DFT results

HSE06 on r2SCAN geometries predicts that an O atom (bonded to 1 In and 2 Ga at 1.87 to 2.17 Å) in In-Ga-Zn oxide (amorphous, 2:3:1 metal atomic ratio) (defect-free, quenched sample 1) (remark: such values missed their lab check; a learned potential made the glass) has a ¹⁷O C_Q of 4.43 MHz.